| formula | symmetry | case | theory | remark | result |
|---|---|---|---|---|---|
| amorphous In-Ga-Zn oxide (In:Ga:Zn = 2:1:3) | - | Zn atom (neighbours O at 1.98, 2.00, 2.08 and 2.14 Å; H at 1.87 Å; nearest metal In at 2.92 Å; 1.86 Å from the defect) at interstitial H (charge -1; as H on metal; nearest metals Zn at 1.9 Å, In at 1.9 Å, Zn at 2.1 Å, Zn at 2.2 Å and In at 3.4 Å) | HSE06 on r²SCAN geometries | such values missed their lab check; a learned potential made the glass; usually not the lowest form at this charge; includes a lasting rearrangement of the glass | quadrupole coupling C_Q of ⁶⁷Zn -16.3 MHz; field-gradient asymmetry η 0.53 |
| monoclinic ZrO2 | P2_1/c | carbon in an interstitial position (C_i), net spin 1 μB at charge -1 and 0 μB at charge -2, in a metastable form at charge -2 | HISS + one-dimensional multiphonon theory with HSE06 coupling | one charge is never the lowest (negative U); such values missed their lab check badly, and real capture can be far faster | direct multiphonon capture cross-section at 300 K (electron capture at charge -1) 9.5e-18 cm² |